{"compound": "orthorhombic ZrFe₆Si₆", "space_group": "Cmmm", "system": "under uniaxial strain of +0.75% in the [11̄00] direction", "method": "DFT-PBE", "remark": "doubtful", "longest Fe bond length in the first coordination shell [Å]": 2.571, "average Poisson strain [%]": -0.187}
{"compound": "orthorhombic Fe₂OSe", "space_group": "Cmmm", "system": "+2% biaxial strain parallel to (001)", "method": "DFT-PBEsol", "longest Fe bond length in the first coordination shell [Å]": 1.959, "perpendicular strain ε_⊥ along the (001) normal [%]": -3.520}
{"compound": "orthorhombic FeB", "space_group": "Pnma", "system": "-2% biaxial strain parallel to (010)", "method": "DFT-PBEsol", "longest Fe bond length in the first coordination shell [Å]": 2.125, "perpendicular strain ε_⊥ along the (010) normal [%]": 2.735}
{"compound": "orthorhombic FeNi₇", "space_group": "Cmmm", "system": "under uniaxial strain of -2.4% in the [001] direction", "method": "DFT-PBEsol", "longest Fe bond length in the first coordination shell [Å]": 2.460, "average Poisson strain [%]": 0.683}
{"compound": "orthorhombic FeSe", "space_group": "Cmme", "system": "at a pressure of 2 GPa", "method": "rev-vdW-DF2", "longest Fe bond length in the first coordination shell [Å]": 2.571, "relative change in volume ΔV/V_0 [%]": -4.859}
{"compound": "Fe2InP", "space_group": "P21", "system": "-0.8% biaxial strain in the (100) plane", "method": "DFT-PBEsol", "longest Fe bond length in the first coordination shell [Å]": 2.281, "perpendicular strain ε_⊥ along the (100) normal [%]": 0.847}
{"compound": "monoclinic Mn₃Fe₃Ga₂", "space_group": "C2/m", "system": "+0.8% biaxial strain parallel to (010)", "method": "DFT-PBEsol", "longest Fe bond length in the first coordination shell [Å]": 2.608, "perpendicular strain ε_⊥ along the (010) normal [%]": -1.271}
{"compound": "orthorhombic FeSn₂", "space_group": "Fmmm", "system": "under uniaxial strain of -1% in the [001] direction", "method": "DFT-PBEsol", "longest Fe bond length in the first coordination shell [Å]": 2.745, "average Poisson strain [%]": 0.189}